First-principles data

Task: estimate the DFT-r2SCAN result for Ra(IO<sub>3</sub>)<sub>2</sub> (C2/c).
Answer: mean atoms-in-molecules (AIM) charge on Ra 1.74 e, mean atoms-in-molecules (AIM) charge on I 2.64 e and mean atoms-in-molecules (AIM) charge on O -1.17 e

Task: estimate the DFT-r2SCAN result for Y2NbPt3Ge4 (P-4m2).
Answer: closest Pt–Ge contact distance 2.45 Å, closest Nb–Ge contact distance 2.60 Å and closest Y–Pt contact distance 3.20 Å